Crystal; Functional; Remark; Result
Fm-3m Xe(111) on P-3m1 BaMg2Sb2(0001); r2SCAN+rVV10; -; "W_sep 0.154 J m⁻²; shortest interatomic distance across the interface 3.71 Å; interface dipole potential step ΔV -0.364 eV"
ZrSiO₄ (110) deposited on Li₃PO₄ (100); r2SCAN+rVV10 with HSE06 band edges; -; "ΔEv (ZrSiO₄ relative to Li₃PO₄) -0.654 eV; ΔEc (ZrSiO₄ relative to Li₃PO₄) -2.13 eV"
RbDyS₂ (0001) deposited on Y₂SiO₅ (10-1); r2SCAN+rVV10 with HSE06 band edges; 4f levels left out; "ΔEv (RbDyS₂ relative to Y₂SiO₅) 2.97 eV; ΔEc (RbDyS₂ relative to Y₂SiO₅) -0.455 eV"
Pnma MoO3(100) on Fd-3m Si(100), fit 2; r2SCAN+rVV10; -; "shortest interatomic distance across the interface 1.72 Å; interface dipole potential step ΔV 1.44 eV"
Ca (110)/Bi₂TeO₅ (100) Schottky contact, lattice match 2; r2SCAN+rVV10 with HSE06 band edges; this method failed a lab check: a barrier's change between two metals on one substrate; "ΦBn 0.130 eV; ΦBp 2.96 eV"
Ge (110) covered by cubic Pr₂O₃ (110); r2SCAN+rVV10; -; "W_sep 1.51 J m⁻²; shortest interatomic distance across the interface 1.87 Å; interface dipole potential step ΔV -2.73 eV"
Pt(111) on Sr-ended SrHfO3(101) (orthorhombic perovskite structure); r2SCAN+rVV10; this method failed a lab check: a work of adhesion's change between two substrates; "W_sep 1.23 J m⁻²; adhesion energy Wad (capped at twice the metal's surface energy) 1.23 J m⁻²; Young–Dupré contact angle 114 deg"
interface of In₀.₁₂₅Al₀.₄₃₇₅Ga₀.₄₃₇₅N with Ga₀.₈₇₅Al₀.₁₂₅N on a (0001) Al₀.₆₂₅Ga₀.₃₇₅N substrate; HSE06+SOC; this method failed a lab check: barrier for holes; ΔEv (In0.125Al0.4375Ga0.4375N relative to Ga0.875Al0.125N) -0.115 eV